DFT results

Task: estimate the HSEsol result for Zn3STe2 [P3m1] ([1-100] axis strained by +1%, remaining dimensions unchanged).
Answer: calculated smallest valence-to-conduction band gap at the same k-point 1.065 eV

Task: estimate the r2SCAN meta-GGA result for ordered Co3Al2.5Ga1.5 [Pm].
Answer: density of states within about 0.4 eV of the Fermi energy 0.662 states/eV per atom

Q: What does SevenNet-l3i5 (machine-learned potential) give for NbAu6Zn [P4/mmm]?
A: The single-crystal elastic constant C11 is 116.3 GPa, the single-crystal elastic constant C12 is 128.1 GPa, the single-crystal elastic constant C13 is 122.4 GPa, the single-crystal elastic constant C33 is 206.5 GPa and the single-crystal elastic constant C44 is 22.86 GPa.

Task: estimate the HSEsol result for a two-dimensional (2D) nanosheet of C3NH5Br (remark: without LO-TO splitting).
Answer: highest optical phonon frequency at Γ 3206 cm^-1

Q: What does OFR2 give for Mo3GaC2 [P6_3/mmc]?
A: The density of states within about 0.4 eV of the Fermi energy is 0.698 states/eV per atom.

Q: What does MACE-MPA-0 (machine-learned potential) give for Mn2Pd3Au3 [Pmmm]?
A: The G_H is 52.31 GPa, the VRH-averaged elastic modulus E is 139.9 GPa, the Poisson's ratio (Voigt–Reuss–Hill average) is 0.337, the v_L (polycrystal) is 4.036 km s⁻¹, the transverse sound velocity v_t of the polycrystalline aggregate is 2.001 km s⁻¹ and the θ_D from elastic constants is 264.2 K.

Task: estimate the WC result for O3-NaCoO2 (uniaxially strained by -1% along [1-100]) (remark: doubtful).
Answer: m_e* 1.06 m0

Task: estimate the MS2 result for Ba4AsTe3 [Pm-3m] (at the lattice parameters of Ba4AsSe3).
Answer: calculated E_gap 0.0 eV

Task: estimate the LAK result for eta-AuSn4 [Ccce] (Aea2 (Aba2) before optimization).
Answer: density of states within about 0.2 eV of the Fermi energy 0.379 states/eV per atom

Q: What does RS-DDH give for Rb2TeCl4Br2 [I4/mmm] (uniaxially strained by +0.8% along [110])?
A: The calculated smallest valence-to-conduction band gap at the same k-point is 4.235 eV.

Q: What does GGA-PBEsol give for ZrMnPd6 [P4/mmm]?
A: The bulk modulus B_0 is 186 GPa.

Q: What does HSE06 hybrid DFT give for chalcopyrite AgAlSe2 [I-42d] (-1% biaxial strain parallel to (001))?
A: The ε_zz (z normal to the (001) plane) is 1.405 %.

Q: What does SevenNet-l3i5 (machine-learned potential) give for FeCoPt5 [R3m] (+1.5% uniaxial strain along [0001])?
A: The E_strain is 1.777 meV atom⁻¹ and the uniaxial normal stress (compression negative) is 2.555 GPa.

Task: estimate the PET-OMat-S (machine-learned potential) result for ZrPd7Pt [Imm2].
Answer: ΔH_f -0.5 eV/atom

Q: What does GW (G0W0@r²SCAN) give for SiC [P3m1] (+2% biaxial strain in the (11-20) plane)?
A: The calculated smallest valence-to-conduction band gap at the same k-point is 3.894 eV.
Experimentally, unstrained SiC (3C, F-43m) has a smallest direct gap of 6.0 eV (298 K).

Q: What does LC-ωPBE give for CsGeO6Cl [P312]?
A: The calculated E_gap is 9.6 eV.

Q: What does r2SCAN meta-GGA give for Mn3CuAl4 [Pmmm] (+2.4% biaxial strain in the (001) plane)?
A: The net spin moment is 1.1 μB per atom.

Q: What does mTASK give for LaAlP2O6 [R-3m] (at a pressure of 5 GPa) (remark: doubtful)?
A: The orientationally averaged effective hole mass (harmonic average) is 2.716 m0.

Task: estimate the HSE06 hybrid DFT result for InPS2Se2 [P1].
Answer: calculated smallest valence-to-conduction band gap at the same k-point 3.196 eV, G_H 11.63 GPa, VRH-averaged elastic modulus E 28.67 GPa, Poisson's ratio (Voigt–Reuss–Hill average) 0.233, v_L (polycrystal) 2.999 km s⁻¹ and transverse sound velocity v_t of the polycrystalline aggregate 1.770 km s⁻¹

Task: estimate the HSE06+D3(BJ) result for CuSeF [C2/m] (remark: doubtful: it includes the strain energy of another functional's geometry).
Answer: ΔH_f -0.6 eV/atom

Q: What does GW (G0W0@r²SCAN) give for Cd2HgZn2Te5 [I-4m2] (at the lattice parameters of Mg2HgZn2Te5)?
A: The calculated smallest valence-to-conduction band gap at the same k-point is 1.598 eV.

Task: estimate the GGA-PBEsol result for BaCaPb [Pnma] (remark: doubtful: the gap is so narrow that the bands may be inverted).
Answer: m_e* 0.12 m0

Task: estimate the r²SCAN+D3(BJ) result for C2MgN2Se2 [P21/c].
Answer: m_e* 1.25 m0

Task: estimate the optB88-vdW result for Hf4TiS5Se5 [P3m1] (+1% biaxial strain in the (0001) plane) (remark: doubtful: the gap is so narrow that the bands may be crossed or inverted).
Answer: calculated smallest valence-to-conduction band gap at the same k-point 0.140 eV